DFT results

bare Co(0001) surface, ordered monolayer of the thiol C18H38S (R-SH → RS* + ½ H2, R = octadecyl), 5.44 molecules per nm², 2 per cell by BEEF-vdW on rev-vdW-DF2 geometries (remark: not checked against measurements; uncertain by about 0.2 μB) → Δμ_spin of the ferromagnetic slab (coated − uncoated) -0.4 μB per molecule
amorphous Hf₂Si₂O₅N₂ network, reaction Hf-N + H2 → Hf-H + H-N of one molecule with one Hf-N bond, at one 2.05 Å bond picked for a low transition state, with the attacked Hf bonded to 4 O and 1 N, and the leaving N to 1 Si and 2 Hf at angles of 99° and 122° to the bond by r2SCAN+rVV10 (remark: a learned potential made the glass) → zero-point shift in the energy of the molecular precursor state at the bond (free gas and empty glass as reference) 0.22 eV
β-gallia, substitutional Au impurity at the Ga site, on the Ga site with 6 O neighbours at a mean 2.00 Å, net spin 1 μB at charge +1 and 0 μB at charge 0 by DFT-HSE06 (remark: the host also self-traps holes; from an extrapolated curve; such barriers missed their lab check, and real ones can be far lower) → classical hole capture barrier at charge 0 from the configuration coordinate diagram 0.24 eV
monoclinic zirconium oxide in P2₁/c, No. 14, defect pair of a substitutional C impurity at the O site and a substitutional Hf impurity at the Zr site, charge -1, spin 1/2, on the O site with 4 Zr at a mean 2.21 Å, about C1 symmetry, nucleus: Zr with 6 O at 2.06 to 2.33 Å and 1 C at 2.19 Å, 2.19 Å from the atom with the most spin by DD-PBE0 on HSE06 geometries (remark: this charge is never the stable one; the isotropic part lacks core polarization) → Zr-91 spin-dipolar hyperfine constant A_dip (A∥ = A_iso + 2A_dip) -7.18 MHz
bare α-Al2O3(1-102), ordered monolayer of the amine C12H27N (R-NH2 → RNH2*, R = dodecyl), 2.74 molecules per nm², 2 per cell by rev-vdW-DF2 (remark: this kind of calculation missed its lab check) → monolayer height, measured from the uncoated surface's highest atom to the molecules' highest atom with H omitted 8.7 angstrom
initially bare monoclinic HfO2(-111), after adding 10.7 HF per nm², one impact of a neutral 50 eV Ar atom, incident along the normal, on a line that passes 1.26 Å from H 0.3 Å below the top and 1.79 Å from F 0.2 Å below the top, slab at 0 K by r2SCAN molecular dynamics (remark: one trajectory, not a mean) → max. Ar depth relative to the highest host atom (positive below, negative above) 2.49 angstrom, minimum projectile–F distance along the trajectory 1.55 angstrom, minimum projectile–H distance along the trajectory 1.48 angstrom, minimum projectile–Hf distance along the trajectory 1.95 angstrom, minimum projectile–O distance along the trajectory 1.74 angstrom
amorphous In-Ga oxide (In:Ga = 3:1), O atom (bonded to 3 In and 1 Ga; 2.45 Å from the defect) at an O vacancy (charge +2; the missing O was bonded to 2 In and 2 Ga; nearest metals Ga at 2.0 Å, Ga at 2.1 Å, In at 2.6 Å, In at 2.7 Å and In at 3.6 Å) by HSE06 on r2SCAN geometries (remark: such values missed their lab check; a learned potential made the glass) → NQCC C_Q for ¹⁷O 3.03 MHz
IrSi (iridium monosilicide) in Pnma, No. 62, Pt solute, rich limits set by the pure elements or spontaneous vacancies, ignoring other compounds by optB86b-vdW on r2SCAN geometries (remark: the same calculation in r2SCAN missed its lab check; this route is in doubt) → equilibrium activation energy for diffusion by the Ir vacancy mechanism, relative to its most stable site (Ir-rich limit) 4.42 eV, equilibrium activation energy Q for diffusion via Si vacancies in the Ir-rich limit, measured from its lowest-energy site 4.32 eV, equilibrium activation energy Q for diffusion via Ir vacancies in the Si-rich limit, measured from its lowest-energy site 3.12 eV, equilibrium activation energy for diffusion by the Si vacancy mechanism, relative to its most stable site (Si-rich limit) 8.21 eV
AlAs in F-43m, recoiling Al atom, bonded to 4 As, 144-atom cell at 0 K, kicked about 3° off [-1-1-1], 68° from pointing at a bonded neighbour, on a line that passes 2.1 Å from the As atom 4.2 Å ahead, one trajectory after a recoil of 9.09 eV by r2SCAN molecular dynamics → excess potential energy over the defect-free crystal at t = 4.11 fs 0.40 eV, excess potential energy over the defect-free crystal at t = 5.53 fs 0.64 eV, excess potential energy over the defect-free crystal at t = 8.45 fs 1.16 eV, excess potential energy over the defect-free crystal at t = 11.46 fs 1.65 eV, excess potential energy over the defect-free crystal at t = 16.17 fs 2.28 eV, excess potential energy over the defect-free crystal at t = 24.56 fs 3.31 eV
hexagonal La2O3 in P-3m1, F on O's site next to Ge on La's site, in its lowest form at each charge by DFT-r2SCAN (remark: not checked against measurements) → lowest diagonal component of the elastic dipole tensor in its principal axes, for charge state +2 and a Fermi level at the valence band edge (positive if it swells the crystal) -9.3 eV, intermediate principal value of the elastic dipole tensor (positive = expansive) for charge state +2, Fermi level at the VBM -6.8 eV, P_1 in the +2 charge state for E_F = E_v (elastic dipole principal values ordered P_1 ≥ P_2 ≥ P_3, positive for dilatation of the crystal) 6.2 eV
InAlP2 in P-4m2, interstitial Ru, in the growth that favours it most, with chemical potentials relative to the elements of -0.72 eV for Ru by r2SCAN with HSE06 band edges (remark: a lower state may be missing; the defect may not keep this charge in a larger cell; an unsure finite-size correction; not checked against measurements) → formation energy at the VBM for charge state +3 2.57 eV
bare Si(100), with buckled dimers (p(2×2)), reaction SiMe3(NHSiMe3) → SiMe3* + NHSiMe3* (dissociative adsorption), 1.18 nm² cell by r2SCAN+rVV10 → Si–Si separation in the transition state (bond formed in the reaction) 2.89 angstrom, TS bond length of the new N-Si bond 1.89 angstrom, TS bond length of the scissile Si-N bond 2.06 angstrom
clean Ti(0001) surface, surface Ti atom (bonded to H and 9 Ti; level with the adsorbate-free surface's top heavy atom; one of 2 alike) beside the adsorbed product of the step NH3 → NH2* + H* (NH3 dissociates at a bond to H), coverage 0.84 per nm² by PBEsol ΔSCF on r2SCAN+rVV10 geometries (remark: its lab check passed, but had no case like this; the product may have lower forms) → Ti 2p3/2 core-level binding energy (CLBE, Fermi-level reference, aligned to one measured peak) 453.73 eV, Ti 2p3/2 relative binding energy (substrate line set to zero) 0.00 eV
fluorinated wurtzite ZnO(10-10), with 11.9 F per nm², surface Zn atom (bonded to 3 O, and to Cl of the adsorbate; 2.6 Å below the adsorbate-free surface's top heavy atom) beside reacted TiCl4 (split into Cl3Ti (on F, O and Zn) and Cl (on Zn)), coverage 0.75 per nm² by PBEsol ΔSCF on r2SCAN+rVV10 geometries (remark: its lab check passed, but had no case like this; the surface is metastable, as it has a lower form; other products may be lower) → Zn 2p3/2 relative binding energy (substrate line set to zero) 0.21 eV
reaction of the [Bi(C₆H₄O₂)(H₂O)₃]⁺ cation with the C₆H₄O₂²⁻ dianion in water to produce [Bi(C₆H₄O₂)₂]⁻ plus 3 H₂O, ligand, in any protonation state: catecholate by ωB97M-V/C-PCM//B3LYP-D4 with no outer waters (remark: the same calculation in ωB97M-V/SMD missed its lab check) → binding constant expressed as log10 K at 25 °C 42.9
conversion of aqueous [Sc(C₆H₅O₂)(H₂O)₆]²⁺ to [Sc(C₆H₄O₂)(H₂O)₄]⁺ and H⁺ accompanied by loss of 2 H₂O molecules, ligand, in any protonation state: catecholate by r2SCAN-D4/SMD//B3LYP-D4 with no outer waters and a literature proton hydration energy (remark: the same calculation in ωB97M-V/SMD missed its lab check; the method's mean absolute error on like measurements is 4.0 log units) → pK_a at 25 °C -2.7
α-cristobalite SiO2(101) with 4.9 single silanols per nm², etch step (*CH2)Si(CH3)3 + H2O(g) → *CH3 + Si(CH3)3(OH)(g) (H2O breaking the last Si-C back bond), 1.63 nm² cell by HSE06-D3(BJ)//r2SCAN+rVV10 → slab LUMO energy vs. vacuum after reaction, with any gas-phase product removed -1.27 eV
NbSi₂ (niobium disilicide) in P6₂22, No. 180, substitutional Sc impurity at the Nb site by PBEsol on r2SCAN geometries (remark: not checked against measurements) → heat of solution of scandium (references: bulk Sc and bulk Nb) 0.44 eV
bare C54-TiSi2(001), Cl atom (bonded to Ti of the surface; one of 3 alike) of reacted GaCl3 (split into Ga (on Si) and 3 × Cl (on Ti)), coverage 0.64 per nm² by PBEsol ΔSCF on r2SCAN+rVV10 geometries (remark: its lab check passed, but had no case like this; the thin slab distorts; the surface is metastable, as it has a lower form; other products may be lower) → Cl 2p3/2 core-level binding energy (CLBE, Fermi-level reference, aligned to one measured peak) 198.40 eV
single W adatom on Mo(110) with Pd in a quarter of its top layer by r2SCAN+rVV10 (remark: the added element's arrangement is assumed) → energy change when the adatom swaps with a surface atom -2.215 eV
near-interface V_Ge for HfO₂/SiO₂ on Si₀.₇₅Ge₀.₂₅(001) with the in-plane lattice constant of Si, 7.3 Å into the Si0.75Ge0.25 from interface 4, the lower (001) face of Si0.75Ge0.25 against SiO2, at a site bonded to 1 Ge + 3 Si by DFT-HSE06 (remark: one site in one model; this method missed its lab check) → isotropic 29Si hyperfine splitting constant of the atom bearing the most spin density, in the +1 charge state -284.6 MHz
one adsorbed Na atom on an Ta(110) substrate by r2SCAN+rVV10 → shortest adatom–Ta bond length at the saddle point of the hop with the lowest activation energy 3.25 angstrom, saddle-point height over the outermost atom of the clean surface, lowest-energy hopping path 2.90 angstrom, q_Bader(TS), lowest-barrier hop 0.81 e, adatom local spin magnetic moment, magnitude, by Hirshfeld analysis at the saddle of the minimum-barrier hop 0.00 μ_B
SiH2(NHtBu)2 adsorbed on bare TiN(111), ending in Ti, coverage 0.68 per nm², intact by r2SCAN+rVV10 (remark: the slab's magnetism is unchecked; the slab's magnetism is probably much exaggerated; at best metastable, as a reacted form is lower in r2SCAN+rVV10) → E_def(surface) 0.06 eV, deformation energy of the adsorbate 2.03 eV, E_int between the deformed adsorbate and surface -5.65 eV, nonlocal dispersion component of E_ads -0.81 eV
CH₃C(CH₂)N* dissociation to CH₃CN* and CH₂* on the Si-terminated CoSi₂(111) surface at a precoverage of 2.7 Co nm⁻², 1.12 nm² cell by optB88-vdW//rev-vdW-DF2 (remark: the same calculation in rev-vdW-DF2 missed its lab check on clean surfaces' barriers) → activation energy (E_a) relative to the adsorbed reactant state 1.33 eV, activation energy of the reverse reaction from the separately adsorbed products 0.71 eV, TS energy shift, covered minus clean surface, gas-referenced -0.19 eV